r2SCAN run on Pd2 Pt1 Rh1 Sn2 (space group Pmc21) finished: average Bader charge of Rh = -0.35 e, average Bader charge of Pd = -0.33 e, average Bader charge of Pt = -0.77 e, average Bader charge of Sn = 0.89 e
r2SCAN run on Pd1 Y1 Zn1 (space group Pnma) finished: shortest Pd–Zn bond length = 2.64 Å, shortest Y–Pd bond length = 2.88 Å
r2SCAN+rVV10 run on PbLu2Te4 (space group P2/m) finished: me* = 0.44 m_0
r2SCAN+U+rVV10 run on Cd2 I6 Mn1 (space group P-31m) finished: average volume per atom = 35 Å³/atom
r2SCAN+rVV10 run on Au1 Bi1 S2 (space group P1) finished: me* = 0.40 m_0
r2SCAN run on Au9 Ba3 Sn2 (space group Immm) finished: interband ε2 at 3 eV = 7.0, interband ε2 at 5 eV = 5.6
r2SCAN+rVV10 run on C16H12O5Zn (space group P2/c) finished: formation energy relative to the convex hull = 159 meV per atom, cohesive energy = 5.27 eV atom⁻¹, crystallographic density Dx = 1.78 g/cm³
r2SCAN run on Y3ZnGa3 (space group C2/m) finished: shortest Zn–Ga bond length = 2.53 Å, dNN(Ga–Ga) = 2.57 Å, shortest Y–Ga bond length = 3.01 Å
r2SCAN run on Ag4 S5 Sb1 (space group I4/m) finished: L* = 58, CIELAB a* = 7, CIELAB b* (+ yellow, − blue) = -5, chroma in the CIE L*a*b* colour space = 9
r2SCAN run on B6 Ba2 Ni9 (space group R-3c) finished: mean atoms-in-molecules (AIM) basin volume for Ba = 22.9 Å3, mean atoms-in-molecules (AIM) basin volume for Ni = 12.1 Å3, mean atoms-in-molecules (AIM) basin volume for B = 8.6 Å3
r2SCAN run on Pd3Pt3In (space group P63/m) finished: absolute value of eQV_zz/h at the indium nucleus = 73.8 MHz, highest pure quadrupole resonance frequency of indium = 12.3 MHz
r2SCAN run on Ag4 F3 (space group Amm2) finished: elastic constant C44 = 8.4 GPa, elastic constant C55 = 16.8 GPa, elastic constant C66 = 27.1 GPa